monoclinic C12H12N2O2S2 (P21/c, no. 14)
functional: r2SCAN+rVV10
mean Bader charge (C): 0.09 e
mean Bader charge (H): 0.10 e
mean Bader charge (O): -0.63 e
mean Bader charge (N): -0.69 e
mean Bader charge (S): 0.20 e